Computed values

Compound; Symmetry; Case; Theory; Remark; Result
cubic Zn₇MgSe₈; F4̄3m; point defect C(Zn), an ordered alloy, on the 24g site with 4 Se neighbours at a mean 2.46 Å; DD-RSH-CAM; -; "transition level above valence band (+2/+1) 1.20 eV; transition level below conduction band (+2/+1) 2.00 eV; transition level above valence band (+1/0) 1.88 eV; transition level below conduction band (+1/0) 1.32 eV; transition level above valence band (0/-1) 2.33 eV; transition level below conduction band (0/-1) 0.88 eV"
pyridine adsorbed on bare Si(111), with adatoms and rest atoms (2×2); -; coverage 0.65 per nm², intact; r2SCAN+rVV10; -; "deformation energy of the surface 0.66 eV; deformation energy of the adsorbate 1.57 eV; interaction energy of the deformed adsorbate and surface -3.66 eV; nonlocal dispersion term of the adsorption energy -0.36 eV"
beta-gallia; -; C(O)–Zn(Ga) center, charge 0, spin 1/2, on the Ga site with 4 O at a mean 1.84 Å and the O site with 3 Ga at a mean 1.87 Å, about C1 symmetry, nucleus: Ga with 4 O at 1.92 to 2.18 Å and 1 C at 2.00 Å, 2.0 Å from the atom with the most spin; r2SCAN on HSE06 geometries; "the isotropic part lacks core polarization; in a test radical the isotropic part was over 25% off the all-electron value"; "isotropic ⁶⁹Ga hyperfine coupling a -90.3 MHz; axial ⁶⁹Ga hyperfine coupling b (A∥ = a + 2b) 4.42 MHz"
4H-carborundum; -; B(Si)–Mg(Si) center, 4H polytype, charge -1, spin 1, on the quasi-cubic site of Si and the quasi-cubic site of Si, about C1 symmetry, nucleus: B with 4 C at 1.67 to 1.78 Å, part of the defect, 1.67 Å from the atom with the most spin; r2SCAN on HSE06 geometries; "the ground state is unsure; in a test radical the isotropic part was over 25% off the all-electron value"; "isotropic ¹¹B hyperfine coupling a -11.8 MHz; axial ¹¹B hyperfine coupling b (A∥ = a + 2b) 0.89 MHz"
F/GaN(101̄0) with 12.2 F atoms nm⁻² adsorbed on the originally clean surface; -; reaction 1/2 F2(g) → F(surface), 0.99 nm² cell; RPBE//r2SCAN+rVV10; "not checked against measurements; a rebuilt layer, which a real surface needn't reach; this coverage is unstable against its neighbours, or a lower structure was missed"; mean reaction energy (from 8.1 per nm² up to this coverage) -2.49 eV
polar o-phase (Pca21) ZrO₂ (001) film with 8 layers of metal ions and vacuum on both sides; -; polar axis c, 1×2 cell, with 1 × (O²⁻ added on the positive face and O²⁻ taken off on the negative face) per 53 Å² cell; r2SCAN on r2SCAN+rVV10 geometries; "not checked against measurements; rough, as the bare film leaves this phase"; energy change from the bare film (per pair of charges put on the faces, negative if favorable) 3.156 eV
monoclinic HfO2; P21/c; La on Hf's site next to interstitial Cu, net spin 1 μB at charge -1 and 0 μB at charge -2; HISS; one charge is never the lowest (negative U); "mass-weighted displacement ΔQ between the charge states (-1/-2) 2.62 amu^½ Å; largest displacement of an atom between the charge states (-1/-2) 0.16 Å"
low quartz (silicon(IV) oxide); -; Al(Si)–Sn(Si) center, net spin 1 μB at charge 0 and 0 μB at charge -1; DD-r2SCAN; "the pair isn't bound at some charges; such values missed their lab check"; "emission width at 0 K (electron capture at charge 0) 0.68 eV; emission width at 0 K (hole capture at charge -1) 0.63 eV"
O vacancy in the near-interface region of crystalline monoclinic HfO₂(001) on amorphous SiO₂; -; 2.2 Å into the amorphous SiO2 from interface 1, total charge 0, reaction: among the atoms of Si-Si + HCl, a step that breaks Si-Si and Cl-H and forms Hf-Cl, Hf-O, Si-Cl, Si-O and Si-H; RPBE; "one path at one site in one model; a more direct path may be much lower; HSE06 and r2SCAN have different tops; not checked against measurements"; "forward barrier 1.74 eV; reverse barrier 2.91 eV"
ferroelectric Pca2_1 ZrO₂(001) film sandwiched between Mo(110) electrodes under short-circuit conditions; -; 8 cation planes thick, bcc Mo strained to fit the film, abrupt single-domain model, polarization counted from cubic fluorite, with 1 O added for each outermost cation at its top interface, polarized toward the top interface; LDA on r2SCAN+rVV10 geometries; the same calculation in HSE06 missed its lab check; "electron barrier (interface that the polarization points away from) 1.12 eV; electron barrier (interface that the polarization points toward) 1.16 eV; hole barrier (interface that the polarization points away from) 2.68 eV; hole barrier (interface that the polarization points toward) 2.64 eV"
N_Si associated with H near the interface between SiO₂ and Si(001), model 3; -; 0.8 Å into the amorphous SiO2 from interface 1; HISS; "one site in one model; a metastable level in HSE06; the passivant doesn't stay bonded at the defect; its depth differs with its charge; the same calculation in HSE06 missed its lab check"; transition level above valence band of Si (+2/+1) 0.16 eV
a Si dangling bond (backed by two C and one O) near the interface of SiO2 on 3C-SiC(001); -; 0.8 Å into the 3C-SiC from interface 1, total charge 0, reaction: Si• + H2O → Si-OH + H; HSE06; "one path at one site in one model; the bonds that change differ from those named; not checked against measurements"; energy of the initial state relative to the neutral dangling bond alone and H2O in the gas -0.08 eV
homogeneous gas reaction SiH₂I₂ + GeH₂ → GeH₃SiHI₂ (bond insertion); -; -; transition-state theory with Eckart tunneling on PBE0-D3(BJ)//ωB97X-D3(BJ); "the same calculation in ωB97M-V missed its lab check on rates; part of the path wasn't followed, so the barrier may be higher; overstated, as the saddle lies below the reactants; may be far slower at low pressure"; "log10 of the rate constant in cm³ molecule⁻¹ s⁻¹ (100 °C, high-pressure limit) -9.6; log10 of the rate constant in cm³ molecule⁻¹ s⁻¹ (200 °C, high-pressure limit) -9.9; log10 of the rate constant in cm³ molecule⁻¹ s⁻¹ (300 °C, high-pressure limit) -10.4; log10 of the rate constant in cm³ molecule⁻¹ s⁻¹ (400 °C, high-pressure limit) -10.8"
O vacancy with added N near the amorphous SiO₂/amorphous InGaZnO₄ interface (model 2); -; 0.5 Å into the amorphous SiO2 from interface 2; r2SCAN; "one site in one model; one charge is only metastable; includes a wider rearrangement of the stack; an unsure charge correction; the same calculation in HSE06 missed its lab check"; transition level above valence band of amorphous InGaZnO4 (+4/+3) -0.18 eV
the reaction Si3H8* → SiH3SiH2SiH2* + H* on Co/Si-terminated CoSi(100) precovered with 3.2 Me-amd per nm²; -; 1.56 nm² cell, Me-amd: N,N'-dimethylacetamidinate; optB88-vdW//rev-vdW-DF2; "the same calculation in rev-vdW-DF2 missed its lab check on clean surfaces' barriers; the layer rearranges into a lower form than its reference; the layer has a lower arrangement that the search missed"; reverse activation barrier from the separately adsorbed products 0.90 eV
In-Ga-Zn oxide (amorphous, 1:2:1 metal atomic ratio); -; "Ga atom (neighbours O at 1.86, 1.89, 1.98 and 2.07 Å; H at 1.65 Å; nearest metal Zn at 3.01 Å; 1.65 Å from the defect) at an O vacancy with one H 3.3 Å away (charge -1; as H on metal; the missing O was bonded to 2 Ga and 1 Zn; the metals nearest to the vacant site are In at 1.5 Å, Ga at 1.8 Å, Zn at 2.1 Å, In at 3.2 Å and Ga at 3.3 Å)"; r2SCAN; "such values missed their lab check; a learned potential made the glass; metals trap two of the electrons, and in HSE06 such forms are almost never as stable as charge +1"; "quadrupole coupling C_Q of ⁷¹Ga -19.5 MHz; field-gradient asymmetry η 0.63"
Hf(NH₃)I(ads) → HfI(ads) + NH₃(ads) on mixed-terminated (Hf/N) HfN(100); -; -; rev-vdW-DF2; "this method missed its lab check; the saddle is mainly another motion than the bond's breaking"; activation barrier from the adsorbed reactant 0.65 eV
unpassivated (110) face of rutile-structured GeO₂; -; ordered monolayer of the carboxylic acid C9H18O2 (R-COOH → RCOO* + H*, R = octyl, H* on a surface anion); rev-vdW-DF2; "not checked against measurements; sensitive to the slab's thickness; a small difference, which magnifies errors"; reaction energy per added molecule (on going from 2.80 to 3.74 per nm², negative if favourable) -2.5 eV
cleavage of the Si–Ge bond by HF in water for the SiH₂(GeH₃)-GeH₃ cluster model of SiGe; -; 4 further explicit waters, etchant at 1 mol/L, associative path; ωB97M-V/SMD//B3LYP-D4; "this method missed its lab check; in ωB97M-V/SMD it lies below a neighboring minimum, so is no barrier from that side"; "Gibbs energy of the second transition state relative to the separated reactants (Si-Ge breaks, 25 °C) 90.4 kJ/mol; Gibbs energy of the third transition state relative to the separated reactants (H transfer, 25 °C) 87.9 kJ/mol"
O vacancy near the interface of HfO2/SiO2 on Si(001) (model 2); -; 2.0 Å into the amorphous HfO2 from interface 3, the second interface of SiO2 with HfO2, at a site bonded to 3 Hf; HSE06; "one site in one model; this method missed its lab check"; isotropic Hf-177 hyperfine coupling of the atom with the most spin (charge state +1) 323.9 MHz
amorphous In-Ga-Zn oxide (In:Ga:Zn = 3:1:1); -; O atom (neighbours Ga at 1.89 Å (which has 4 O), In at 2.17 Å (6 O), In at 2.20 Å (6 O), In at 2.29 Å (5 O)), defect-free, quenched sample 6; HSE06 ΔSCF on r2SCAN geometries; "not checked against measurements; a learned potential made the glass"; core-level O 1s binding-energy shift (relative to its element's mean in the defect-free film) -0.01 eV
Co (0001) surface, no adsorbates; -; etch step CF4(g) → CF3 (near the surface, with no covalent bond to it) + F (on 3 Co) (CF4 breaking its C-F bond), 0.84 nm² cell; r2SCAN+rVV10; -; "Bader charge of the reacting C atom at the transition state 2.25 e; Bader charge of the reacting F atom at the transition state -0.67 e"
In-Ga-Zn oxide (amorphous, 3:2:1 metal atomic ratio); -; "O atom (bonded to 3 In and 1 Zn; 3.47 Å from the defect) at an O vacancy (charge +2; the missing O was bonded to 1 In and 2 Ga; nearest metals In at 1.9 Å, Ga at 2.2 Å, Ga at 2.7 Å, Ga at 3.4 Å and Ga at 3.5 Å)"; r2SCAN; "such values missed their lab check; a learned potential made the glass; includes a lasting rearrangement of the glass"; "quadrupole coupling C_Q of ¹⁷O 2.10 MHz; field-gradient asymmetry η 0.43"
amorphous gallium-zinc oxide (5:1 Ga:Zn); -; "Ga atom (bonded to 5 O; 3.66 Å from the defect) at an O vacancy holding two H (charge +2; as one H on metal and a hydroxyl; the missing O was bonded to 3 Ga; nearest metals Ga at 1.8 Å, Ga at 2.0 Å, Ga at 2.2 Å, Ga at 3.1 Å and Zn at 3.6 Å)"; LAK on r2SCAN geometries; "such values missed their lab check; a learned potential made the glass"; quadrupole coupling C_Q of ⁷¹Ga -18.6 MHz
V/AlN(101̄0) (single adatom, bare surface); -; -; r2SCAN+rVV10; -; "distance to the nearest N atom (at its lowest site) 2.07 Å; height above the clean surface's outermost atom (at its lowest site) 1.52 Å; Bader charge (at its lowest site) 0.58 e; magnitude of its Hirshfeld spin moment (at its lowest site) 2.83 μB"
Ir(111) (clean); -; band of the symmetric C-H stretch of CH3 bonded to Ir (one mode per cell) at the reacting site before the step Me* → CH2* + H* (earlier: Me is adsorbed alone), 1.0 nm² cell; PBEsol; -; mean length of the stretching bonds 1.102 Å
a-InGaZnO₄ model prepared by cooling at 3 K/ps; -; "Ga atom (neighbours O at 1.77, 1.78 and 1.78 Å; nearest metal Ga at 3.05 Å; 2.4 Å from the defect) at an O vacancy (charge +2; the missing O was bonded to 1 In, 1 Ga and 1 Zn; nearest metals In at 2.1 Å, Ga at 2.4 Å, Zn at 2.7 Å, Ga at 3.6 Å and Ga at 3.7 Å)"; r2SCAN; "not checked against measurements; a learned potential made the glass; includes a lasting rearrangement of the glass; without the cell's charged background, about 0.2 eV higher per unit of positive charge; with the core hole its sign may differ"; "initial-state Ga 1s binding-energy shift (relative to its element's mean in the defect-free film) 1.63 eV; initial-state Ga 1s binding-energy shift (relative to the same atom without the defect) 1.54 eV"
H₂ on Ru(101̄5) with 1.8 dmpd nm⁻² preadsorbed; -; 1.69 nm² cell, dmpd: 2,4-dimethylpentadienyl; optB88-vdW//rev-vdW-DF2; "the same calculation in rev-vdW-DF2 missed its lab check on clean surfaces; an adsorbed state may be short-lived; it may split as it lands; the clean surface's cell may differ in width"; change in adsorption energy from the clean surface (positive if weaker) 0.07 eV
zincblende indium monophosphide; -; N(P)–V(P) center, charge 0, spin 1/2, about C1 symmetry, nucleus: In with 1 N at 2.25 Å and 2 P at 2.64 Å, with the most spin; HSE06; "this charge is never the stable one; the isotropic part lacks core polarization"; "principal ¹¹⁵In hyperfine value (smallest in size) 3415 MHz; principal ¹¹⁵In hyperfine value (middle in size) 3426 MHz; principal ¹¹⁵In hyperfine value (largest in size) 3667 MHz"
interstitial W in amorphous HfAl₂O₅; -; Fermi level at mid-gap; PBEsol on r2SCAN geometries; "not checked against measurements; a learned potential made the glass; a higher charge may be more stable"; most stable charge state 4 e
In-Ga-Zn oxide (amorphous, 4:1:1 metal atomic ratio); -; Zn atom (bonded to 4 O at 1.97 to 2.06 Å), defect-free, quenched sample 6; r2SCAN with semicore states; "such values missed their lab check; a learned potential made the glass"; quadrupole coupling C_Q of ⁶⁷Zn 17.6 MHz
distorted cubic TaN(100) without adsorbates; -; "C atom (bonded to H, 2 C and Mg, and to Ta of the surface; C-C 1.42 to 1.43 Å, C-Mg 2.38 Å, C-surface Ta 2.81 Å) of intact adsorbed MgCp2, coverage 0.65 per nm²"; RPBE ΔSCF on r2SCAN+rVV10 geometries; "not checked against measurements; the thin slab distorts; the surface is metastable, as it has a lower form; partly dissociated, with a bond stretched by over 18%; the slab is probably too thin, so it may be 0.4 eV off"; core-level C 1s binding-energy shift (relative to C bonded to H, 2 C and Mg in gaseous MgCp2, after adding the adsorbate-free surface's work function) -1.65 eV